formula, symmetry, case, theory, remark, work function [eV]
YPdNiIn, F-43m, "(110) surface, 7.0 Å film", HSE06 hybrid DFT, -, 3.63
Pd2CuAl3, P4/mmm, "(110) surface, 8.6 Å film", DFT (PBEsol), -, 4.72
ScZrBi, -, "(001) surface slab, film thickness ~8 Å, plane indexed on the ordered lattice, Hf replacing the outermost Sc atoms", HSE12s, -, 3.47
Sr4Mg3, -, "(110) surface slab, approx. thickness 9 Å, Ca instead of the outermost Mg", r2SCAN meta-GGA, -, 2.63
Hf4ZrC5, I4/mmm, "(110) surface, 4.6 Å film", HSE12s, -, 3.06
RuRh3, I4/mmm, "(100) facet, 7.5 Å slab", DFT (PBEsol), -, 5.22
La4Ir2Rh, C2/m, "(001) facet, 12.6 Å slab", v2-sregTM, -, 2.85
NiAgIn2, Imm2, "(010) surface, 10.8 Å film", DFT (PBEsol), doubtful: the cell's symmetry or starting geometry may have kept it from a lower structure, 4.34
LaYAgCu, -, "(110) film, about 8 Å thick, with Au for the outermost Ag", r2SCAN meta-GGA, -, 3.01
IrCo3Ni2, P3m1, "(11-20) facet, 6.4 Å slab", HISS, -, 4.23
LaNiRuGe2, I-4m2, "(100) facet, 10.2 Å slab", HSE06 hybrid DFT, -, 3.64
TaNi3, R-3m, "(0001) facet, 19.2 Å slab", SCAN+rVV10, -, 5.16
Zr5S2, C2/c, "(001) facet, 9.6 Å slab", r2SCAN meta-GGA, -, 3.47
Au2Al, -, "(001) surface slab, approximately 11 Å thick", WC, -, 4.67
Pd4Ni, -, "(001) film, about 9 Å thick ({100} on the underlying cubic axes), with Pt for the outermost Pd", SCAN+rVV10, -, 5.98
In2AlTe4, I-42m, "(101) facet, 17.0 Å slab", TM, -, 4.75
Hf2Zn, I4/mmm, "(100) facet, 11.2 Å slab", r2SCAN meta-GGA, -, 3.64
Ti2Mo2Rh, I4/mmm, "(110) facet, 8.8 Å slab", vdW-DF, -, 3.94
CaGa2Al2, P4/nmm, "(100) surface, 6.4 Å film", r²SCAN+rVV10, -, 4.15
Sc2BiSbO8, Cmmm, "(100) facet, 10.0 Å slab", DFT-LDA, -, 7.56
Nb2IrPd, P4/mmm, "(110) facet, 4.0 Å slab", DFT (PBEsol), -, 4.32
ZrCu3, P63/mmc, "(0001) surface, 6.3 Å film", HISS, -, 4.07
Au6GeBi2, P-3m1, "(10-10) facet, 10.1 Å slab", DFT (PBEsol), -, 4.68
NbP2, C2/m, "(110) surface, 6.0 Å film", vdW-DF3-opt2, -, 5.14
CoGa2Al6, Immm, "(010) facet, 11.9 Å slab", HSE06 hybrid DFT, -, 4.17
B2 ScIr, -, "(110) facet, 11.3 Å slab", r²SCAN+rVV10, -, 4.31
NpCuPO, P4/nmm, "(100) facet, 7.4 Å slab", DFT (PBEsol), -, 3.92
Ti3Ir2NiInAl2, Amm2, "(010) surface, 18.7 Å film", TASK, -, 3.93
Ta6RhPt5, Immm, "(001) facet, 11.8 Å slab", HISS, -, 4.53
Ca4Mg, I4/m, "(100) facet, 9.6 Å slab", r2SCAN meta-GGA, -, 2.72
MgTaRh2, P4/mmm, "(110) facet, 6.4 Å slab", HSEsol+SOC, -, 4.55
SrCaAg, C2/m, "(001) surface, 7.2 Å film", r²SCAN+SOC, -, 2.77